Calculated properties

a-SiO2 terminated by OH at an areal density of 4.1 nm⁻², band of the O-C stretch of CH3 bonded to O (mixed with the Si-O stretch of O bonded to Hf and Si; 2 modes per cell) at the reacting site after the step O-H* + O-Hf(OMe)3* → (O)2Hf(OMe)2* + MeOH (earlier: Hf(OMe)4 monomer binds at O-H and loses OMe as MeOH), A_cell = 1.5 nm² by r²SCAN+rVV10 (remark: such values missed their lab check in r2SCAN+rVV10; one small patch, and a learned potential made the glass; the product may have lower forms) -> ω_harm (intensity-weighted mean) 1107 cm^-1, vibrational wavenumber in the harmonic approximation with hydrogen exchanged for deuterium 1121 cm^-1